| compound | case | theory | remark | p-orbital spin population in the atom's PAW sphere [electrons] |
|---|---|---|---|---|
| theta-Al$_2$O$_3$ | aluminum-site gallium complexed with aluminum-site hafnium (GaAl–HfAl), charge 0, spin 1/2, on the Al site with 4 O at a mean 1.77 Å and the Al site with 6 O at a mean 1.93 Å, about C1 symmetry, nucleus: O with 2 Al at 1.76 to 1.80 Å and 1 Ga at 1.87 Å, 3.24 Å from the atom with the most spin | hybrid DFT (HSE06) | this charge is never the stable one | 0.072 |
| hexagonal GaN | gallium-site magnesium complexed with gallium-site zinc (MgGa–ZnGa), charge 0, spin 1, about Cs symmetry, nucleus: N with 2 Ga at 1.92 Å, 1 Zn at 2.08 Å and 1 Mg at 2.09 Å, with the most spin | hybrid DFT (HSE06) | probably depends on the cell's size | 0.435 |